Cu2BeGeSe4 (space group I-4), (101) surface / r²SCAN (remark: may be polar) / γ_surf 0.52 J/m²
Ni8Si (110) surface (space group I4/mmm, No. 139) / r²SCAN / γ_surf 2.43 J/m²
Cu2LuO4 (112) surface (space group I41/a, No. 88) / r²SCAN (remark: may be polar) / γ_surf 1.63 J/m²
Cd4Te2SeS (space group I-42m), (110) surface / r²SCAN+rVV10 / γ_surf 0.41 J/m²
Ru7Mo (0001) surface (space group P-6m2, No. 187) / r²SCAN / γ_surf 2.73 J/m²
hexagonal manganese antimonide (11-24) surface / r²SCAN / γ_surf 0.72 J/m²
ZnCa4O5 (201) surface (space group C2/m, No. 12) / r²SCAN / γ_surf 0.89 J/m²
lanarkite-type dilead molybdate (001) surface / r²SCAN / γ_surf 0.38 J/m²
Zr5HfN5 (010) surface (space group C2/m, No. 12) / r²SCAN / γ_surf 1.65 J/m²
In3ZnNa2 (20-1) surface (space group Cm, No. 8) / r²SCAN / γ_surf 0.38 J/m²
Ni2Co2MgY (031) surface (space group Imm2, No. 44) / r²SCAN / γ_surf 1.83 J/m²
YLi4As2 (10-11) surface (space group R-3m, No. 166) / r²SCAN / γ_surf 0.70 J/m²
monoclinic double perovskite MoCaSr2O6 (11-1) surface / r²SCAN / γ_surf 1.04 J/m²
SnSr2 (111) surface (space group Pnma, No. 62) / r²SCAN / γ_surf 0.60 J/m²
MgCdSn2P4 (space group I-4), (103) surface / r²SCAN (remark: may be polar) / γ_surf 0.84 J/m²
LiGeBO4 (101) surface (space group I-4, No. 82) / r²SCAN (remark: may be polar) / γ_surf 1.24 J/m²
Mg5Ag3 (space group I4/mcm), (211) surface / r²SCAN / γ_surf 0.94 J/m²
HgAgSeF (211) surface (space group Pmma, No. 51) / r²SCAN / γ_surf 0.21 J/m²
Pd3Hf2P3 (101) surface (space group Pnma, No. 62) / r²SCAN / γ_surf 1.23 J/m²
IrCa3O6 (11-23) surface (space group R-3, No. 148) / r²SCAN (remark: may be polar) / γ_surf 1.20 J/m²
Pt7Mg (211) surface (space group Fm-3m, No. 225) / r²SCAN / γ_surf 1.92 J/m²
MnTlCsCl4 (010) surface (space group P21/m, No. 11) / r²SCAN+U+rVV10 / γ_surf 0.20 J/m²
AlMoFe2 (311) surface (space group Fm-3m, No. 225) / r²SCAN / γ_surf 2.66 J/m²
Fe5Pd (space group Cmmm), (061) surface / r²SCAN / γ_surf 2.21 J/m²
ZnAgPr (121) surface (space group Imm2, No. 44) / r²SCAN / γ_surf 0.96 J/m²
Nb3GaNa6Si6O24 (01-1) surface (space group P1, No. 1) / r²SCAN / γ_surf 1.03 J/m²
PtPbTe (211) surface (space group P213, No. 198) / r²SCAN / γ_surf 0.66 J/m²
SnAuCa (121) surface (space group Imm2, No. 44) / r²SCAN / γ_surf 0.71 J/m²
PtScGe (100) surface (space group Pnma, No. 62) / r²SCAN+rVV10 / γ_surf 1.77 J/m²
Sn3In2S7 (201) surface (space group P21/m, No. 11) / r²SCAN+rVV10 (remark: may be polar) / γ_surf 0.46 J/m²
SrNbO3 (space group Pnma), (121) surface / r²SCAN / γ_surf 1.47 J/m²
Cd4TeS3 (100) surface (space group P-43m, No. 215) / r²SCAN+rVV10 / γ_surf 0.59 J/m²